First-principles data

* Bi2Sn5Te4Se4 in P-3m1: HSE06 calculated band gap 0.22 eV